Calculated properties

| Compound | System | Method | Remark | nbb,broken per simulation cell |
|---|---|---|---|---|
| hydroxyl-terminated monoclinic-phase ZrO₂(-111) carrying 4.5 bridging OH groups per nm², after 3.0 OH groups per nm² were each replaced by one F | A = 1.33 nm² per surface cell | r2SCAN+rVV10 | - | 0.0 |
| bixbyite-type Y₂O₃(111) with 0.5 HCl per nm² adsorbed on the clean surface | A = 1.94 nm² per surface cell | r2SCAN+rVV10 | - | 0.0 |
| bixbyite-type In₂O₃(111) with 1.7 HF per nm² adsorbed on the clean surface | A = 1.78 nm² per surface cell | r2SCAN+rVV10 | - | 0.0 |
| hydroxylated α-Al2O3(0001), with 15.3 bridging OH per nm², after adsorbing 2.9 HF per nm² | 1.37 nm² cell | r2SCAN+rVV10 | a rebuilt layer, which a real surface needn't reach | 8 |
| initially bare monoclinic HfO2(-111), after replacing 1.5 O per nm² by 2 F each | 1.31 nm² cell | r2SCAN+rVV10 | - | 0.0 |
| initially bare Ir(111), after adsorbing 5.2 F per nm² | 0.76 nm² cell | r2SCAN+rVV10 | - | 0.0 |
| rearranged bare (0001) surface of β-Si₃N₄ after fluorine replaces 0.7 nitrogen atoms per square nanometer in a ratio of 3 F to one N | A = 1.50 nm² per surface cell | r2SCAN+rVV10 | a rebuilt layer, which a real surface needn't reach | 2 |
| Si(110) with a full top-site H termination (one H per top Si atom) after adsorbing 0.8 HF per nm² | A = 1.25 nm² per surface cell | r2SCAN+rVV10 | a rebuilt layer, which a real surface needn't reach | 1 |
| N-covered NiAl(110) at a coverage of 13.0 N atoms/nm², starting from the clean surface | A = 0.92 nm² per surface cell | r2SCAN+rVV10 | a rebuilt layer, which a real surface needn't reach | 51 |
| Al(111) + 21.8 O/nm² (adsorbed on the bare surface) | A = 0.83 nm² per surface cell | r2SCAN+rVV10 | a rebuilt layer, which a real surface needn't reach | 26 |
| originally adsorbate-free Ge(100) with buckled dimer rows in p(2×2) order, with 6.3 Br nm⁻² added by adsorption | A = 1.28 nm² per surface cell | r2SCAN+rVV10 | - | 0.0 |
| fluorinated wz-ZnO(0001) (initially 5.6 μ-F/nm²) with 2.8 O/nm² replaced at 2 F per O | A = 1.08 nm² per surface cell | r2SCAN+rVV10 | a rebuilt layer, which a real surface needn't reach; the polar slab has an unscreened field | 2 |
| SnO₂(110) (rutile, fluorinated, 4.7 terminal + 4.7 bridging F per nm²) after 1:2 replacement of O by F at 3.1 O sites per nm² | A = 1.29 nm² per surface cell | r2SCAN+rVV10 | a rebuilt layer, which a real surface needn't reach; sensitive to the slab's thickness | 2 |
| bare 2×1-reconstructed diamond(100), dimers symmetric, following oxygen adsorption to 7.9 × 10¹⁴ cm⁻² | A = 1.01 nm² per surface cell | r2SCAN+rVV10 | a rebuilt layer, which a real surface needn't reach; r2SCAN+rVV10's magnetism here may be an artefact | 4 |
| Pt(111) + 3.7 H/nm² (adsorbed on the bare surface) | A = 0.80 nm² per surface cell | r2SCAN+rVV10 | r2SCAN+rVV10's magnetism here may be an artefact | 0.0 |
| AlN(10-10), with one F on each top Al and one H on each top N, after replacing 6.5 N per nm² by 3 F each | A = 0.93 nm² per surface cell | r2SCAN+rVV10 | a rebuilt layer, which a real surface needn't reach | 6 |